Computed values

compound  system  functional  remark  out-of-plane IR intensity per cell [km/mol]
α-cristobalite SiO2(101) surface with 4.9 single silanol groups per nm²  band of the bend of OH bonded to Si (the lower in wavenumber of 2 such; one mode per cell) at the reacting site after the step O-HfCl3* + H2O → O-HfCl2(OH)* + HCl (earlier: HfCl4 binds at O-H and loses Cl as HCl), 1.6 nm² cell  r2SCAN+rVV10  not checked against measurements; the product may have lower forms; less sure, as it couples to atoms that were held  42
Si(001)-(2×1) surface terminated with hydrogen except at the reaction site  band of the Ge-H stretch of GeH bonded to Ge and two Si (one mode per cell) at the reacting site after the step SiH3CH3(g) → SiH2CH3* + H* (at the two atoms of one dimer (bare Ge and bare Ge)), 2.4 nm² cell  r2SCAN+rVV10  not checked against measurements; this method's intensities are noisy on Si and Ge, and weak ones by twofold or more; the product may have lower forms  24